Computed values

vdW-DF2 predicts that Ga5AlP5As [#8] ((001)-plane biaxial strain: +1%) (remark: doubtful) has a mean electron effective mass of 0.27 m_e.

r2SCAN gives WSe3 [#113] a mean electron effective mass of 1.68 m_e.

GFN1-xTB (tight binding) predicts that WMoS4 [#187] ((0001)-plane biaxial strain: +3%) (remark: doubtful: it relaxed to a cell whose proportions differ from the given one's by over 8%) has a mean electron effective mass of 0.78 m_e.

r2SCAN+rVV10 gives Ga4TeSe3 [#156] ((0001)-plane biaxial strain: +0.5%) a mean electron effective mass of 0.11 m_e.

RPBE gives a 2D slab of Cd3ZnCl8 a mean electron effective mass of 0.46 m_e.

PBE predicts that Ga2AlP3 [#21] ((010)-plane biaxial strain: +3%) (remark: doubtful) has a mean electron effective mass of 0.34 m_e.

PBE gives LaYNb2O8 [#5] ([001]–[010] shear strain: +2.25%) (remark: doubtful) a mean electron effective mass of 1.47 m_e.

PBEsol predicts that CdSnSi2O6 [#15] ((001)-plane biaxial strain: -2.4%) has a mean electron effective mass of 0.68 m_e.